Computed values

otherwise clean Si(001)-2×1 with in-plane strain ε∥ = +1.5%, reaction SiH2Cl* → SiH2* + Cl* (decomposition of an adsorbed fragment; the group's Cl moves to a surface Si atom that is three or more bonds from its site, and its Si atom bonds to a surface Si atom that is two bonds from its site) at the two atoms of one dimer (Si-SiH2Cl and Si-Cl), 2.44 nm² surface cell by transition-state theory on rev-vdW-DF2//r2SCAN+rVV10 (remark: r2SCAN+rVV10 missed its lab check on barriers; a bare dimer is flat rather than buckled in some state; on this stretched face a flat dimer may be lower; the path was followed in a higher electronic state) => log10 k_IS→TS (k in s⁻¹, IS = start of the path) at 400 °C 6.5, log10 k_IS→TS (k in s⁻¹, IS = start of the path) at 600 °C 7.8, log10 k_IS→TS (k in s⁻¹, IS = start of the path) at 800 °C 8.6, log10 k_IS→TS (k in s⁻¹, IS = start of the path) at 1000 °C 9.2